DFT results

ordered La$_2$In$_2$Se$_{0.5}$S$_{0.5}$ in C2/m, No. 12 | DFT-r2SCAN | mean distance from the In site to its 3 nearest neighbours: 2.766 Å